Calculated properties

| Formula | Space group | Case | Method | Result |
|---|---|---|---|---|
| TaWGeSi₃ | P4mm | - | rMS-RPBEl | electronic density of states near the Fermi level (within about 0.4 eV) 0.234 states/eV per atom |
| PdPt₂NiGe₂ | P3m1 | substitutional Au impurity at the Pt site (next to 4 Ge, 3 Pd and 3 Pt), substituted fraction x = 1/12 | r2SCAN+SOC | electronic density of states near the Fermi level (within about 0.4 eV) 0.334 states/eV per atom |
| CoNiCuAl₃ | P4mm | - | DFT (PBEsol) | electronic density of states near the Fermi level (within about 0.4 eV) 0.356 states/eV per atom; spin polarisation in the vicinity of the Fermi level 6.92 %; largest local spin magnetic moment μ_spin 0.409 μB |
| Zr2PdAl3 | R-3m | V substituting for Zr, 1 in 8 | r2SCAN meta-GGA | electronic density of states near the Fermi level (within about 0.4 eV) 0.544 states/eV per atom; spin polarisation in the vicinity of the Fermi level -14.23 %; total spin magnetic moment of the cell 7.59 μB; largest local spin magnetic moment μ_spin 2.635 μB |
| W₃MoCrN₅ | P3m1 | substitutional Ta impurity at the W site (site 2 of 3), substituted fraction x = 1/12 | rVV10 | electronic density of states near the Fermi level (within about 0.4 eV) 0.640 states/eV per atom |
| Ag₅In | R32 | - | BLYP | electronic density of states near the Fermi level (within about 0.4 eV) 0.287 states/eV per atom |
| Y₃Pt₁₂Ga | P4/mmm | neutral Pt vacancy defect (site 1 of 5), 32-atom simulation cell | r2SCAN meta-GGA | electronic density of states near the Fermi level (within about 0.4 eV) 0.579 states/eV per atom |
| ordered Ge₀.₇₅Si₀.₂₅ | R3̄ | - | BEEF-vdW | electronic density of states near the Fermi level (within about 0.4 eV) 0.179 states/eV per atom |